DFT results

When CsLiGd2O4 (Cmcm) is calculated with r²SCAN, the calculated least direct gap is 3.86 eV.
When Rb2HgO2 (I4/mmm) is calculated with HSE06, the calculated least direct gap is 3.65 eV, the calculated band gap with spin-orbit coupling is 3.45 eV and the calculated least direct gap with spin-orbit coupling is 3.63 eV.
When V2Se3 (No. 12) is calculated with HSE06, the calculated least direct gap is 0.35 eV.
We ran HSE06 on C22H24Cl2Cu2F2N4O12 (P-1) and found that its calculated least direct gap is 3.15 eV.
When Pb2PdCl6 (P21/c) is calculated with HSE06, the calculated least direct gap is 2.98 eV, the calculated band gap with spin-orbit coupling is 2.83 eV and the calculated least direct gap with spin-orbit coupling is 2.94 eV.
When LiAgTe (F-43m) is calculated with HSE06, the calculated least direct gap is 1.62 eV, the calculated band gap with spin-orbit coupling is 1.38 eV and the calculated least direct gap with spin-orbit coupling is 1.38 eV.
We ran HSE06 on Ta2Ir2SnGe (No. 6) and found that its calculated least direct gap is 1.77 eV, its calculated band gap with spin-orbit coupling is 1.52 eV and its calculated least direct gap with spin-orbit coupling is 1.68 eV.
When C18H20Cd2N10O12 (No. 2) is calculated with HSE06, the calculated least direct gap is 4.16 eV and the calculated band gap with spin-orbit coupling is 4.13 eV.
We ran HSE06 on KNaSrCl4 (Imma) and found that its calculated least direct gap is 6.15 eV and its calculated band gap with spin-orbit coupling is 6.15 eV.
When RbVF4·2H2O (No. 15) is calculated with HSE06, the calculated least direct gap is 3.73 eV.
We ran HSE06 on SrCo3O(PO4)3 (No. 11) and found that its calculated least direct gap is 2.38 eV.
When Sr4CoHfO8 (No. 65) is calculated with HSE06, the calculated least direct gap is 2.92 eV and the calculated band gap with spin-orbit coupling is 2.90 eV.